Calculations on an O atom (bonded to 2 In and 1 Ga; 2.70 Å from the defect) at interstitial H (charge +1; as a hydroxyl; nearest metals Zn at 2.3 Å, Zn at 2.4 Å, Zn at 2.5 Å, In at 2.5 Å and In at 2.7 Å) in InGaZnO4 in the amorphous state with r2SCAN (remark: not checked against measurements; a learned potential made the glass; without the cell's charged background, about 0.2 eV higher per unit of positive charge; with the core hole its sign may differ) yield an O 1s BE shift (initial state only) vs. mean O BE of the defect-free film of 0.12 eV and an O 1s BE shift (initial state only, same atom, defective minus pristine) of -0.03 eV.